DFT results

adsorption layer of NH3 on the molybdenum/nitrogen-terminated (001) facet of beta-phase Mo2N, 1.08 nm² cell
functional: harmonic free energies on RPBE//rev-vdW-DF2
remark: not checked against measurements; rough, and ignores reactions
θeq(200 °C, 10 Pa NH3): 0.0 per nm²
θeq(300 °C, 10 Pa NH3): 0.0 per nm²
θeq(400 °C, 10 Pa NH3): 0.0 per nm²

the gas-phase reaction BPhCl2 → BCl2 + Ph
functional: r2SCAN-D4//PBE0-D3(BJ)
remark: not checked against measurements
BDE_298: 461.3 kJ/mol

Cu native-oxide surrogate, Cu2O(100) with 5.6 bridging OH per square nanometer, reaction Ru(tmm)(CO)3 → Ru(tmm)(CO)2* + CO (Ru(tmm)(CO)3 = tricarbonyl(trimethylenemethane)ruthenium) at a full inhibitor layer of acetylacetone (enol) (bound by Hacac + OH* → C5H7O2* + H2O; 2.8 per nm²), 1.43 nm² cell, gas at 10 Pa
functional: transition-state theory on HSE06-D3(BJ)//r2SCAN+rVV10
remark: not checked against measurements; a higher saddle may lie on the way; from a constrained structure, not a true saddle; the constraint may raise the top; with estimated vibrations
log10(k/s⁻¹) from the adsorbed state at 250 °C: -19.0

amorphous 5:1:6 indium-gallium-zinc oxide, O atom (neighbours Zn at 2.03 Å (which has 4 O), In at 2.10 Å (5 O), In at 2.11 Å (6 O), In at 2.17 Å (6 O); 3.94 Å from the defect) at an O vacancy holding one H (charge -1; as H on metal; the missing O was bonded to 1 In and 3 Zn; nearest metals Zn at 1.6 Å, Zn at 1.8 Å, In at 2.0 Å, Zn at 2.2 Å and Zn at 3.1 Å)
functional: HSE06 on r2SCAN geometries
remark: such values missed their lab check; a learned potential made the glass; it may ionize in a larger cell; metals trap two of the electrons, and in HSE06 such forms are almost never as stable as charge +1
¹⁷O quadrupolar coupling constant C_Q: 3.75 MHz
quadrupolar asymmetry parameter ηQ: 0.53

H-terminated Si(111) with one H per top-layer Si atom, etch step (*Si)GeF3 + HF(g) + H2O(g) → *SiH + GeF4(g) + H2O(g) (HF breaking the last Ge-Si back bond, with H2O as the proton's relay), 1.15 nm² cell
functional: transition-state theory on ωB97M-V//r2SCAN+rVV10 with a CCSD(T) cluster correction
remark: r2SCAN+rVV10 missed its lab check on barriers
log10 of the rate constant (s⁻¹) from the adsorbed state at 25 °C: -26.3
log10 of the rate constant (s⁻¹) from the adsorbed state at 250 °C: -10.3
log10 of the rate constant (s⁻¹) from the adsorbed state at 600 °C: -1.8

3C-SiC, As replacing C, charge +1, no free-carrier scattering, 1e20 defects/cm³
functional: HSE06 (partly with r2SCAN force constants) + T-matrix and Boltzmann transport
remark: the same calculation in r2SCAN missed its lab check on dopants that give free carriers; the defect's scattering is probably a little low
average phonon-defect scattering rate at 2 THz: 0.46 ns⁻¹
average phonon-defect scattering rate at 3 THz: 3.6 ns⁻¹
average phonon-defect scattering rate at 4 THz: 25 ns⁻¹
average phonon-defect scattering rate at 6 THz: 300 ns⁻¹
average phonon-defect scattering rate at 8 THz: 100 ns⁻¹
average phonon-defect scattering rate at 12 THz: 86 ns⁻¹

surface reaction CH2CCCCH* + O* ⟶ CHCCCCH* + OH* on the Mo(110) slab
functional: rev-vdW-DF2
C–H distance in the transition state, breaking bond: 1.51 Å
H–O distance in the transition state, forming bond: 1.25 Å
abs(ν_imag) at the TS, rigid slab: 1515 cm^-1
net charge on the adsorbate at the saddle point (Bader partitioning): -3.28 e
ΔZPE‡ (forward): -0.17 eV

(2×1)-reconstructed Ge(100) surface with each dimer atom capped by a single Cl, etch step (*Ge)2(*GeCl)GeCl + HF(g) → (*Ge)2GeClF + *GeHCl (HF breaking the Ge-Ge dimer bond), 1.28 nm² cell
functional: transition-state theory on HSE06-D3(BJ)//r2SCAN+rVV10 with a ωB97M-V cluster correction
remark: r2SCAN+rVV10 missed its lab check on barriers
log₁₀ of the barrier-crossing rate (s⁻¹ per free site) from the gas phase at 25 °C and 1 Torr: -20.0
log₁₀ of the barrier-crossing rate (s⁻¹ per free site) from the gas phase at 250 °C and 1 Torr: -10.1
log₁₀ of the barrier-crossing rate (s⁻¹ per free site) from the gas phase at 600 °C and 1 Torr: -4.8
log10 of the rate constant in s⁻¹ for reaction from the adsorbed state at 25 °C: -12.8

CH3OH/Ru(10-15) adsorption system
functional: detailed balance with unit sticking on rev-vdW-DF2
remark: this method missed its lab check on binding energies
desorption rate constant at 200 °C, log10(k/s⁻¹): 5.9
desorption rate constant at 300 °C, log10(k/s⁻¹): 7.6
desorption rate constant at 400 °C, log10(k/s⁻¹): 8.8

periodic bulk crystal of AgCl (space group Fm-3m), etch reaction AgCl(s) + Hacac(g) → Ag(acac)(g) + HCl(g)
functional: RPBE//r2SCAN+rVV10
remark: only r2SCAN+rVV10 has a lab check's verdict
ΔE_rxn per atom removed (overall reaction): 1.86 eV

zinc blende GaSb, Si replacing Ga, charge +1
functional: DFT-r2SCAN
Si–Sb distance to the 4 nearest Sb neighbors: 2.63 Å
radial force constant kr between Si and each of its 4 nearest Sb neighbours: 5.4 eV/Å²

reaction TiCpCl3* → TiCl3* + (Cp)* on Al-terminated γ-TiAl(110)
functional: rev-vdW-DF2
remark: DFT didn't follow the whole path; the saddle is mainly another motion than the bond's breaking
Ti–C distance in the transition state, breaking bond: 4.52 Å
abs(ν_imag) at the TS, rigid slab: 47 cm^-1
net charge on the adsorbate at the saddle point (Bader partitioning): -2.02 e
ΔZPE‡ (forward): -0.13 eV

amorphous HfF4, reaction Hf* + 4 F* + 3 SiBr4(g) → Hf vacancy + HfFBr3(g) + 3 SiFBr3(g) at a top Hf atom (originally bonded to 6 F), 1.39 nm² cell
functional: HSE06-D3(BJ)//r2SCAN+rVV10
remark: r2SCAN+rVV10 missed its lab check on which materials etch; one site of one small amorphous model
ΔE_rxn per atom removed (overall reaction): 1.83 eV

Co_5 supported on single-layer h-BN, lowest heaped or upright form
functional: r2SCAN+rVV10
shortest Co-Co distance in the cluster: 2.27 Å
nearest-neighbor distance to a surface N atom: 2.03 Å
sum of the Bader charges of the cluster atoms: 0.46 e
Σm_Hirshfeld over the cluster atoms (spin only): 9.1 μ_B
cluster/support interaction energy with the isolated cluster kept at its adsorbed geometry (positive for attraction): 1.26 eV

amorphous InGaO_x (In/Ga = 1/2), O atom (bonded to 1 In and 3 Ga; to 1 In and 2 Ga without the defect; 3.02 Å from the defect) at interstitial H (charge -1; as a hydroxyl; nearest metals Ga at 2.3 Å, Ga at 2.5 Å, In at 2.7 Å, Ga at 2.9 Å and In at 3.1 Å)
functional: LAK on r2SCAN geometries
remark: such values missed their lab check; a learned potential made the glass; metals trap two of the electrons, and in HSE06 such forms are almost never as stable as charge +1
¹⁷O quadrupolar coupling constant C_Q: -3.44 MHz

reduced-density amorphous InGaZnO4 (ρ = 5.53 g cm⁻³), Ga atom (bonded to 4 O; 3.09 Å from the defect) at an O vacancy holding one H (charge +1; as H on metal; the missing O was bonded to 1 In, 1 Ga and 1 Zn; nearest metals Ga at 1.7 Å, Zn at 2.0 Å, In at 2.3 Å, Ga at 2.8 Å and Ga at 3.3 Å)
functional: HSE06 on r2SCAN geometries
remark: such values missed their lab check; a learned potential made the glass; includes a lasting rearrangement of the glass
⁷¹Ga NMR quadrupolar coupling parameter C_Q: 13.9 MHz